r²SCAN+rVV10 run on BaCl4Mg in Pnna, #52 finished: formation energy = -2.57 eV/atom
r²SCAN+U run on Cu2Mn3O8 in C2/m, #12 finished: formation energy = -1.52 eV/atom
r²SCAN+U+rVV10 run on MoCl3 in R-3c finished: formation energy = -1.24 eV/atom; vs measured: MoCl3 (phase not stated): formation enthalpy -393.1 kJ/mol (298 K)
DFT (PBE) run on Lu2Os5Si2Ta in P4/mbm, #127 finished: formation energy = -0.48 eV/atom
r²SCAN+rVV10 run on CaF6Pb in Fm-3m, #225 finished: formation energy = -2.91 eV/atom
DFT (r2SCAN) run on CTh2 in Pmmn, #59 finished: formation energy = -0.27 eV/atom
DFT (r2SCAN) run on Eu2GaIr in Amm2, #38 finished: formation energy = -0.57 eV/atom
DFT (r2SCAN) run on Au2Th in P6/mmm, #191 finished: formation energy = -0.78 eV/atom